First-principles data

We ran PBEsol on tetragonal Pt₂MnSc (space group P4/mmm) (under biaxial strain of -3.6% in the (001) plane) and found that its magnetic moment is 0.9 μB per atom. When orthorhombic ordered Cd₀.₂₅Mg₀.₅Zn₀.₂₅Te (space group Pmm2) is calculated with GLLB-SC, the average electron effective mass is 0.16 mₑ. We ran HSE06+D3(BJ) on rhombohedral Bi₂S₂Se (space group R3m) and found that its mean atomic volume is 26 A^3/atom. We ran PET-OMat-S (machine-learned potential) on orthorhombic PuNa₃O₄ (space group Fmmm) (under biaxial strain of +1.2% in the (001) plane) and found that its frequency of the lowest Γ-point optical mode (negative values denote imaginary frequencies) is 20.77 cm^-1.